Computed values

crystal	symmetry	system	functional	remark	result
HCOOH* → COOH* + H* on Mo(321) precovered with 1.2 C6H6/nm²	-	1.67 nm² of surface per periodic cell	r²SCAN+rVV10//rev-vdW-DF2	the same calculation in rev-vdW-DF2 missed its lab check on clean surfaces' barriers	reaction barrier measured from the adsorbed reactant 0.30 eV; activation energy of the reverse reaction from the separately adsorbed products 0.98 eV
4H-SiC(000-1), with one H on each top C atom, after adsorbing 4.1 HF per nm²	-	reaction HF(g) → HF(surface, split or whole), 0.98 nm² cell	RPA@PBEsol//r²SCAN+rVV10	r2SCAN+rVV10 missed its lab check on metals; a rebuilt layer, which a real surface needn't reach; on the hexagonally stacked one of this polytype's two terraces	mean reaction energy between zero coverage and this coverage -1.05 eV
interstitial O in amorphous In-Ga-Zn oxide (In:Ga:Zn = 1:2:1)	-	at a site where it rests at charge 0 as a peroxide ion, with O bonded to Ga at 1.87 Å, Zn at 2.22 Å, and O bonded to Zn at 1.96 Å, In at 2.15 Å, Fermi level at the conduction band minimum, against ½O2	DD-PBE0	a learned potential made the glass; not checked against measurements, and a related check on crystals missed; a single hole may be bound too weakly; one site in one model; includes a lasting rearrangement of the glass	defect formation energy, q = -1 -0.11 eV
clean Ru(0001) single-crystal surface	-	ordered monolayer of the phosphonic acid C6H2F5O3P (R-PO(OH)2 → RPO3H* + ½ H2, R = pentafluorophenyl), packing density 3.17 molecules/nm², 2 per supercell	r²SCAN+rVV10 on rev-vdW-DF2 geometries	not checked against measurements	ΔE_rxn per molecule (vs uncoated surface + gas, negative if favourable) -2.89 eV; bare-surface work function Φ0 5.16 eV
Sb on Ta's site in amorphous Ni50Ta50	-	mean over sites	PBEsol on r²SCAN geometries	not checked against measurements; a learned potential made the glass; only 2 sites gave a value	substitution energy relative to bulk Sb and bulk Ta 0.02 eV
hydroxylated monoclinic HfO2(-111), with 2.3 terminal OH and 2.3 bridging OH per nm²	-	band of the O-H stretch of OH bonded to Hf (one mode per cell) at the reacting site before the step O-H* + TaCl5 → O-TaCl4* + HCl, 1.3 nm² cell	rev-vdW-DF2	-	avg. bond length (stretching bonds) 0.972 Å
a-InGaZnO4 terminated by OH at an areal density of 6.9 nm⁻²	-	band of the bend of OH bonded to two Zn (the higher in wavenumber of 2 such; one mode per cell) at the reacting site after the step O-H* + HfCl4 → O-HfCl3* + HCl, cell covering 1.2 square nanometres	rev-vdW-DF2	such values missed their lab check in r2SCAN+rVV10; one small patch, and a learned potential made the glass; the product may have lower forms	harmonic wavenumber 816 cm-1
amorphous indium zinc oxide with an atomic In:Zn ratio of 2:1	-	O atom (bonded to 3 In and 1 Zn; 2.68 Å from the defect) (the lower in coupling of 2 such) at an O vacancy holding two H (charge 0; as two H on metals; the missing O was bonded to 4 In; nearest metals In at 1.9 Å, In at 2.1 Å, In at 2.4 Å, In at 2.6 Å and In at 3.4 Å)	HSE06 on r²SCAN geometries	such values missed their lab check; a learned potential made the glass; the sign means little, as η is near 1	¹⁷O QCC (C_Q) -2.80 MHz
TiSi2 (titanium disilicide)	Cmcm, orthorhombic	Li(Ti) center	RPBE on r²SCAN geometries	not checked against measurements	solution energy of Li relative to bulk Li and bulk Ti 2.02 eV
amorphous gallium zinc oxide with an atomic Ga:Zn ratio of 1:5	-	Zn atom (bonded to 3 O; to 4 O without the defect; 3.24 Å from the defect) at interstitial H (charge -1; as H on metal; nearest metals Zn at 1.6 Å, Ga at 1.7 Å, Ga at 3.1 Å, Zn at 3.2 Å and Zn at 3.4 Å)	r²SCAN	such values missed their lab check; a learned potential made the glass; usually not the lowest form at this charge	⁶⁷Zn quadrupole coupling constant (C_Q) 58.8 MHz; EFG asymmetry parameter η 0.28
a 6-atom In cluster on bare GaAs(110)	-	unreacted with the surface	HSE06+D3(BJ)//r²SCAN+rVV10	the same calculation in r2SCAN+rVV10 missed its lab check; the flat form isn't level	energy of the heaped or upright form relative to the flat-lying form 0.61 eV
wurtzite aluminium nitride	-	C(N)-Ca(Al), charge -1, spin 1/2, about C3v symmetry, nucleus: Al with 4 N at 1.87 to 1.89 Å, 4.16 Å from the atom with the most spin, mean of 6 alike	DD-PBE0 on HSE06 geometries	-	Voronoi spin population of the atom 0.002 electrons
corundum (aluminium oxide)	-	Ge(Al)-Si(Al), charge -2, C3 symmetry, local vibrational mode: the highest of 2, 2-fold degenerate	r²SCAN	its lab check passed, but had no case like this	Δω_harm (²⁸Si→³⁰Si at defect Si) -11.9 cm-1
the gas-phase ion-pair formation e⁻ + Se(NHMe)(NEtMe) → Se(NEtMe)⁻ + NHMe⁺ (rearranged) + e⁻	-	-	ωB97M-V//ωB97X-D3(BJ)	not checked against measurements	thermochemical onset at 0 K 6.49 eV
rhombohedral lanthanum aluminum oxide	R-3c, rhombohedral	Si(Al)-H(i), charge 0, C1 symmetry, atom: the defect's H, with 1 Al, 2 O and 2 La as neighbours	r²SCAN	may depend on the cell's size and k-points	highest single-atom vibrational wavenumber with all other atoms frozen 1560 cm-1; single-atom vibrational frequency along the axis of intermediate stiffness with all other atoms frozen 1340 cm-1; Einstein wavenumber along the softest principal axis (all other atoms fixed) 1182 cm-1
interstitial H atom near the interface of a SiO2 layer on Si(001)	-	1.2 Å into the Si from interface 1, bonded to 2 Si when charged +1 and to 1 Si when charged -1, Fermi level set to the Si valence-band maximum, relative to H2 molecules	HISS	one site in one model; not checked against measurements	formation energy (q = +1) 0.28 eV; formation energy (q = 0) 1.22 eV; formation energy (q = -1) 2.20 eV
beta-Si3N4	P63/m	Mg on Si's site next to interstitial H, net spin 1 μB at charge -2 and 0 μB at charge -3	DD-r²SCAN	one charge is never the lowest (negative U); it has rearranged away from the named sites; the pair isn't bound at some charges; such values missed their lab check	reorganization energy in charge state -2, from the optimized geometry of charge state -3 2.21 eV; reorganization energy in charge state -3, from the optimized geometry of charge state -2 1.92 eV
1st intermediate of Si-O cleavage by aq. H2F3⁻ (Si(OSiH3)(OH)2-OH, cluster model for SiO2)	-	3 further explicit waters, etchant at 1 mol/L, associative path; at this point: adduct	B3LYP-D4/C-PCM	-	d(Si–O) for the bond to the leaving group 1.647 Å; new Si–F bond length 1.708 Å; angle subtended at the central atom by the added group and the leaving group 91 deg
tetragonal P42/nmc phase of HfO2 with Y (12.5% of cation sites) and Ti (6.25% of cation sites), charge-balanced by vacancies on 3.12% of the O sublattice	-	zero external stress, random alloy modelled by one Hf26Y4Ti2O62 SQS	r²SCAN+rVV10	the tetragonal cell is distorted, and is tetragonal only on average	average bond distance of Ti to its bonded neighbors 1.909 Å
a-In–Ga–Zn–O with cation ratio In:Ga:Zn = 1:4:1	-	Ga atom (bonded to 5 O; 3.74 Å from the defect) at an O vacancy (charge 0; the missing O was bonded to 1 In, 1 Ga and 1 Zn; nearest metals Ga at 1.5 Å, In at 1.6 Å, Zn at 2.2 Å, Ga at 3.3 Å and Ga at 3.6 Å)	LAK on r²SCAN geometries	such values missed their lab check; a learned potential made the glass	C_Q(⁷¹Ga) -9.7 MHz
clean Pd(111) single-crystal surface	-	ordered monolayer of the phosphonic acid C10H6F17O3P (R-PO(OH)2 → RPO3H* + ½ H2, R = 1H,1H,2H,2H-perfluorodecyl)	optB88-vdW on rev-vdW-DF2 geometries	this kind of calculation missed its lab check; r2SCAN+rVV10's magnetism here may be an artefact; at one density or more, without spin, though the layer may be magnetic	energetically most favorable coverage on a per-molecule basis (out of 2.54, 3.05 and 3.81) 3.05 molecules/nm²
an extra Ru atom in amorphous TiSi2O6	-	Fermi level at mid-gap	HSE06 on r²SCAN geometries	not checked against measurements; a learned potential made the glass; a higher charge may be more stable	thermodynamically stable charge state 2 e
SiH(CH3)3(a) → Si(CH3)3(a) + H(a) on the Ir(111) surface with a preadsorbed chlorine density of 7.8 atoms/nm²	-	1.03 nm² of surface per periodic cell	harmonic transition-state theory on optB88-vdW//rev-vdW-DF2	the same calculation in rev-vdW-DF2 missed its lab check on clean surfaces' barriers; the search may have missed a lower arrangement of the layer; any barrier to entering the layer is left out; may be too fast, as any rise to the separated fragments isn't counted	log10 of the reactive sticking coefficient at 300 °C, neglecting site blocking by the layer -5.4
bare Pnma-NiSi(010) (shortest cell edge along b)	-	intact adsorbed dicobalt hexacarbonyl tert-butylacetylene, surface coverage 0.44 nm⁻²	r²SCAN on r²SCAN+rVV10 geometries	the thin slab distorts; the surface is metastable, as it has a lower form; partly dissociated, with a bond stretched by over 18%; a bond of the surface opens	Φ (with adsorbate) 5.03 eV